We ran r2SCAN+rVV10 on a randomly substituted solid solution of MoS1.872O0.128 (space group #160) and found that its mean nearest-neighbor Mo–S bond distance is 2.40 Å and its mean nearest-neighbor Mo–O bond distance is 2.06 Å.

We ran r2SCAN with HSE06 band edges on aluminum-site silicon in alpha-SrAl2O4 (site 2a at 0.22 0.32 0.71, in the growth that favours it most) (remark: further charges may be stable) and found that its formation energy ΔEf with the Fermi level at the center of the bandgap is -0.86 eV.

When syngenite K2Ca(SO4)2·H2O (001) (top layer O, then O and S, from the bulk band edges) is calculated with HSE06, the ionisation energy is 8.0 eV.

When Sr3AgGa (space group Cmcm) is calculated with r2SCAN+rVV10, the exfoliation energy (E_exf) is 49.8 meV/Å^2, the E_exfoliation is 153 meV/atom, the monolayer density of states at the Fermi level is 0.51 per eV per atom, the monolayer work function is 2.80 eV and the monolayer thickness between outermost atomic centers is 7.48 Å.

We ran r2SCAN+rVV10 with HSE06 band edges on Te on Br's site in Y6PdBr10 (space group P-1) (site 2i at 0.45 0.82 0.09, in the growth that favours it most) (remark: further charges may be stable) and found that its formation energy ΔEf with the Fermi level at the center of the bandgap is 0.17 eV.

When interstitial aluminum in trigonal Mg2Al2Se5 (space group #164) is calculated with r2SCAN+rVV10 with HSE06 band edges (remark: further charges may be stable), the transition level ε(3+/+) measured from the VBM is 1.03 eV and the transition level ε(3+/+) measured down from the CBM is 1.10 eV.

We ran HSE06 on a calcium vacancy in monoclinic Ca5(BO3)3F (space group #8) (site 4b at 0.11 0.38 0.29) and found that its transition level ε(2+/+) measured from the VBM is 0.07 eV, its transition level ε(2+/+) measured down from the CBM is 5.97 eV, its transition level ε(+/2−) measured from the VBM is 1.19 eV and its transition level ε(+/2−) measured down from the CBM is 4.85 eV.

When Heusler Ru2MnSn (100) (top layer a half-occupied layer of Ru, then MnSn) is calculated with r²SCAN, the work function φ is 4.2 eV.